First-principles data

Within HSE06-D3(BJ)//r2SCAN+rVV10, the reaction Al* + F* + SiCl4(g) → AlCl* + SiFCl3(g) at the added Al atom (originally bonded to 5 F) on α-AlF3(01-12) with one extra AlF3 formula unit (1.92 nm² surface cell) (remark: not checked against measurements) is found to have a reaction energy of the ligand's uptake of -0.21 eV.
Within HSE06-D3(BJ)//r2SCAN+rVV10, the reaction Al* + TMEDA(g) → Al(TMEDA)* (TMEDA = tetramethylethylenediamine) at a top Al atom (originally bonded to 3 F and 3 O) on fluorinated α-Al2O3(0001), with 10.2 F per nm² (in a rebuilt form of the surface, 1.37 nm² cell) (remark: not checked against measurements; the starting site has a lower form; the surface has many rebuilt forms, and lower ones may exist) is found to have a reaction energy of the ligand's uptake of -2.40 eV.
Within r2SCAN+rVV10, the reaction Zr* + CH3CN(g) → Zr(CH3CN)* at a top Zr atom (originally bonded to 6 F) on β-ZrF4(100) (1.54 nm² cell) (remark: not checked against measurements) is found to have a reaction energy of the ligand's uptake of -1.58 eV.
The reaction Zr(PMe3)* + PMe3(g) → Zr(PMe3)2* at the added Zr atom (originally bonded to 6 F) on β-ZrF4(100) with one added ZrF4 unit (1.54 nm² cell) was studied in RPBE//r2SCAN+rVV10 (remark: not checked against measurements; a state may be metastable), where its reaction energy of the ligand's uptake equals -0.39 eV.
The reaction Hf(C2H5)3* + F* + C2H6(g) → Hf(C2H5)4* + HF(g) at a top Hf atom (originally bonded to 5 F and 1 O) on amorphous HfO2 (6.7 F nm⁻²) (1.19 nm² surface cell) was studied in RPBE//r2SCAN+rVV10 (remark: not checked against measurements; a state may be metastable; one patch of a glass that a learned potential made; the surface is metastable, as it has a lower form), where its reaction energy of the ligand's uptake equals 3.84 eV.